We ran PBEsol + non-self-consistent spin-orbit coupling on rescaled r²SCAN geometries on a suspended (100)-oriented film, 1.8 nm in thickness, of HfN [Fm-3m] (8-layer slab at 300 K, current in the [011] direction) (remark: not checked against measurements) and found that its ballistic conductance divided by width (G_b/W) is 22.5 G₀/nm, its ballistic conductance normalised to cross-sectional area is 0.974 ×10¹⁵ S/m², its ballistic G/A as a fraction of the bulk value is 0.849 and its conductivity ratio σ/σ_bulk assuming equal, constant relaxation times is 0.754.

We ran PBEsol on rescaled r²SCAN geometries on a suspended (10-10)-oriented film, 0.44 nm in thickness, of Pt2Al3 [P-3m1] (4 atomic planes, both outermost planes Al, [0001] transport at 300 K) (remark: not checked against measurements; very sensitive to the Fermi level) and found that its ballistic conductance divided by width (G_b/W) is 0.717 G₀/nm, its ballistic conductance normalised to cross-sectional area is 0.127 ×10¹⁵ S/m², its ballistic G/A as a fraction of the bulk value is 0.385 and its conductivity ratio σ/σ_bulk assuming equal, constant relaxation times is 0.188.

We ran RPBE on rescaled r²SCAN geometries on a suspended (110)-oriented film, 3.95 nm in thickness, of OsSi [Pm-3m] (19-layer slab at 300 K, current in the [001] direction) (remark: not checked against measurements) and found that its ballistic conductance divided by width (G_b/W) is 25.4 G₀/nm, its ballistic conductance normalised to cross-sectional area is 0.493 ×10¹⁵ S/m², its ballistic G/A as a fraction of the bulk value is 1.08 and its conductivity ratio σ/σ_bulk assuming equal, constant relaxation times is 0.821.

When a suspended (0001)-oriented film, 0.93 nm in thickness, of Ti [P63/mmc] (4-layer slab at 300 K, current in the [1-100] direction) is calculated with r2SCAN meta-GGA (remark: not checked against measurements; the relaxation wasn't fully converged; magnetic here, unlike the bulk, perhaps spuriously; functionals differ widely on its moments; very sensitive to the Fermi level), the ballistic conductance divided by width (G_b/W) is 5.77 G₀/nm, the ballistic conductance normalised to cross-sectional area is 0.482 ×10¹⁵ S/m², the ballistic G/A as a fraction of the bulk value is 0.810, the conductivity ratio σ/σ_bulk assuming equal, constant relaxation times is 0.668 and the majority-spin fraction of the ballistic conductance is 72 %.